Simulation summary

Compound & Symmetry & Functional & Permittivity at 633 nm (ε1) & Permittivity at 633 nm (ε2) \\
\hline
tetragonal Ni$_{4}$TbAs$_{2}$ & P4$_{2}$/mnm & r²SCAN & -2.3 & 15 \\